Simulation summary

According to DFT-r2SCAN, Au3Ag3Al2 (P-62m) (remark: doubtful: it includes the strain energy of another functional's geometry) has a formation energy from the elements of -0.23 eV per atom. At the DFT-HSE06 level, Al₆Cu₃Ir (P3m1, trigonal) (remark: doubtful: it includes the strain energy of another functional's geometry) shows a formation energy from the elements of -0.46 eV per atom.